Computed values

DFT-HSE06 gives HfSn$_{2}$PtS$_{8}$ (P3m1) a calculated widest gap near the Fermi level of 1.563 eV and a calculated gap between filled and empty levels of 1.563 eV.

MACE-MPA-0 (machine-learned potential) predicts that ZrTi$_{2}$N$_{3}$ (P$\bar{6}$2c) has a shear modulus (Hill average) of 101.1 GPa, a Young's modulus (Hill average) of 266.4 GPa, a highest zone-centre vibration of the computed cell of 677.0 cm⁻¹, an energy of mixing from TiN and ZrN in the P-62m structure of 38.96 meV/atom, a Poisson's ratio (Hill average) of 0.317 and a longitudinal speed of sound in a polycrystal of 8.308 km/s.

DFT (LDA) gives Si$_{4}$C$_{3}$Ge(010) (Pmn2$_{1}$) (11.5 Å film) (remark: doubtful: it includes the strain energy of another functional's geometry) a surface energy of 1.50 J/m2.

rVV10 gives a freestanding sheet of Ti$_{3}$Se$_{2}$ (I4/mmm) (1 layer) a work function of 4.41 eV.

vdW-DF gives neutral antisite Ag on the Co sublattice (Ag$_{Co}$) in Sc$_{5}$Co$_{2}$Ag (Fmmm) (32-atom cell) a density of states within about 0.4 eV of the Fermi level of 1.081 states/eV per atom.

DFT-HSE06 predicts that Nb$_{4}$RhPt$_{3}$ (P4/mmm) (remark: doubtful: it includes the strain energy of another functional's geometry) has an energy of formation of -0.71 eV/atom.

DFT-PBEsol predicts that HfTi7Zn4N4 (P-3m1) (middle pair) has a density of states within about 0.4 eV of the Fermi level of 0.526 states/eV per atom and an interaction energy of the pair (negative for attraction) of -0.022 eV.

DFT-r2SCAN gives Cd$_{4}$ZnSSe$_{4}$(11$\bar{2}$0) (R3m) (6.3 Å film) an ionization energy of 5.93 eV.

BEEF-vdW gives Zn$_{3}$Al$_{3}$Ga$_{2}$ (R$\bar{3}$m) a volume of 16.7 Å³/atom.

DFT-HSE06 predicts that Y$_{6}$NiIn$_{2}$ (P$\bar{6}$2m) has a density of states within about 0.4 eV of the Fermi level of 0.976 states/eV per atom.

BEEF-vdW predicts that substitutional Cd on the Al site (Cd$_{Al}$) (12-fold site) in G-phase Ti$_{6}$Ni$_{7}$Al$_{16}$ (1 in 16) has a substitution energy of 1.91 eV.

DFT-PBEsol gives a neutral Ga-site vacancy (V$_{Ga}$) (site 1 of 2) in MnGa$_{2}$S$_{3}$Te (P1) (35-atom cell, from the pure elements) a defect formation energy of 2.66 eV.

DFT-HSE06 predicts that Mg$_{2}$ZrPt$_{3}$ (P$\bar{3}$m1) has a density of states within about 0.4 eV of the Fermi level of 0.396 states/eV per atom.

PBEsol+DMFT gives Si substituting for O in delafossite PdCoO2 (R-3m) (1 in 14) a largest lasting moment of a d shell in the paramagnet of 0.722 μB and a largest instantaneous moment of a d shell of 1.560 μB.

r2SCAN+SOC gives Pd$_{3}$Au$_{4}$Cu(010) (C2/m) (10.0 Å film) a work function of 5.19 eV.

PET-MAD-S 1.6 (machine-learned potential) predicts that Mg substituting for As (next to 3 Pd and 6 Y) in YPdAs (P31m) (1 in 9) has a substitution energy of 3.32 eV.

DFT-r2SCAN gives the (10-11) surface of Cu2HfP2 (P-3m1) (8.6 Å film) a mean distance to the nearest neighbour of 2.333 Å, a distance between the film's outermost nuclei of 8.493 Å and a shortest distance between two atoms of 2.249 Å.

rVV10 gives the neutral point defect V_Se (site 4 of 4) in niobium tungsten rhenium selenide (NbW2ReSe8) (Imm2) (24-atom cell, from the pure elements) a defect formation energy of 2.73 eV.

HSEsol gives La$_{6}$RhCo$_{2}$ (P$\bar{3}$1m) a calculated band gap of 0.00 eV.

BEEF-vdW predicts that CrFe$_{2}$PtPd$_{2}$ (C2/m) has a net moment of 1.52 μB/atom.

SCAN+rVV10 gives HfWPd2Si2 (Pmn21) a density of states within about 0.4 eV of the Fermi level of 0.426 states/eV per atom.

DFT-PBEsol predicts that substitutional Al on the Ni site (Al$_{Ni}$) in MnFeCoNi (I$\bar{4}$m2) (12.5% Al) has a density of states within about 0.4 eV of the Fermi level of 1.308 states/eV per atom, a spin polarisation near the Fermi level of 23.64 %, a net spin moment of the cell of 32.54 μB and a largest spin moment on one atom of 1.919 μB.

MS-PBEl gives a neutral La-site vacancy (V$_{La}$) in La$_{2}$NiZnO$_{6}$ (C2/m) (40-atom cell, from the pure elements) (remark: doubtful: it includes the strain energy of another functional's geometry) a defect formation energy of 12.39 eV.

r2SCAN+SOC gives substitutional Si on the As site (Si$_{As}$) in La$_{2}$Ir$_{4}$AsP$_{3}$ (P$\bar{4}$m2) (1 in 4) a density of states within about 0.4 eV of the Fermi level of 0.436 states/eV per atom.